r²SCAN predicts that ReTi4N5 (#87) has a theoretical VBM–CBM gap of 0.0 eV.

r²SCAN+rVV10 gives wurtzite MgTe a shear modulus G of 13 GPa and a Young's modulus of elasticity of 34 GPa.

r²SCAN+rVV10 gives Bi2Ba7KSbTe3 (#1) a net magnetization of 0.0 μB per atom.

r²SCAN gives ReAlZnO3N (#115) a shear modulus G of 103 GPa and a Young's modulus of elasticity of 269 GPa.